Computed values

| compound | space group | system | functional | calculated band gap Eg [eV] | experiment |
|---|---|---|---|---|---|
| MgNi4Sb | C2/m, no. 12 | lattice fixed to that of Ni4ZnSb | r2SCAN+rVV10 | 0.0 | - |
| InCaBr3 | Cmcm, no. 63 | - | GW (G0W0 from r2SCAN) | 4.9 | - |
| V2Mg2O7 | C2/m, no. 12 | - | revM11 | 9.6 | - |
| Cd2Mg2SeTe3 | R3m | - | DFT (PBEsol) | 0.8 | - |
| MgCuPdZn | F-43m | - | DFT-LDA | 0.0 | - |
| AlZn2BaSi | Fmm2, no. 42 | - | vdW-DF3-opt2 | 0.0 | - |
| rhombohedral NbKO3 | R3m, no. 160 | biaxial ε∥ = -0.5%, (10-10) plane | HSE06 hybrid DFT | 3.5 | - |
| Ga2BaSe2Te2 | Cccm, no. 66 | - | DFT (PBEsol) | 1.0 | - |
| Hf3WCN3 | Amm2 | - | HSE06 hybrid DFT | 0.0 | - |
| In6Rh | P4/mmm, no. 123 | lattice fixed to that of NiIn6 | HISS+SOC | 0.0 | - |
| WGeSi | P4/mmm, no. 123 | - | HSE06 hybrid DFT | 0.0 | - |
| monoclinic CoAs2 | - | - | HSE06 hybrid DFT | 0.2 | band gap 0.35 eV (thermal gap, approximate) |
| C3IN | P21/m | on the lattice of C3BrN | HSE06+D3 | 4.0 | - |
| TiHfS4 | P2/m, no. 10 | - | CAM-B3LYP | 3.6 | - |
| Cu5Pd | P-62m, no. 189 | - | BEEF-vdW | 0.0 | - |
| NiCoGeSi3 | R3m, no. 160 | -0.8% uniaxial strain parallel to [0001] | r2SCAN meta-GGA | 0.0 | - |
| Sn2Co | Fm-3m, no. 225 | - | optB88-vdW | 0.0 | - |
| PbIrNb | F-43m, no. 216 | lattice fixed to that of NbIrSn | TASK | 1.1 | - |
| MgTe | Fm-3m | +1.5% biaxial strain in the (001) plane | DFT (PBEsol) | 0.3 | unstrained MgTe (phase not stated): band gap 3.49 eV |
| Sr2AuN | R-3m | - | DFT (PBEsol) | 0.5 | - |
| GaInSe2 | R3m, no. 160 | - | DFT-LDA | 0.3 | - |
| Al2TeSe4 | I4/m | -1% uniaxial strain along [110] | DD-RSH-CAM | 2.3 | - |
| B-Ta2O5 | C2/c, no. 15 | - | HSE06 hybrid DFT | 4.7 | Ta2O5 (orthorhombic): band gap 4.1 eV |
| Ga4CO4 | I-4, no. 82 | +1.5% uniaxial strain parallel to [110] | r2SCAN meta-GGA | 2.5 | - |